Computed values

DFT-PBEsol predicts that a single W adatom on the Ru(0001) surface alloy with 25 at.% Si in the outermost layer (remark: the added element's arrangement is assumed) has an adatom–Ru bond length (shortest) at the most stable site of 2.32 angstrom, a zad − z_top(clean) at the lowest-energy site of 1.71 angstrom, a QTAIM (Bader) charge at the minimum-energy site of 0.47 e and a size of the adatom's Hirshfeld spin moment at its lowest-energy binding site of 0.00 Bohr magnetons.